At the HSE06 level, Cs$_{3}$HSe$_{2}$O$_{8}$ (space group P2$_{1}$/m) shows a theoretical least direct gap of 5.85 eV and a theoretical band gap with spin-orbit coupling of 5.82 eV.